Compound & Symmetry & Theory & Remark & E$_{mix}$ (ref. Al$_{5}$N$_{2}$P$_{3}$ and Al$_{5}$N$_{2}$Sb$_{3}$, both Imm2) [meV per atom] \\
\hline
Al5N2SbP2 & Cm & DFT-LDA & doubtful: it includes the strain energy of another functional's geometry & 5.897 \\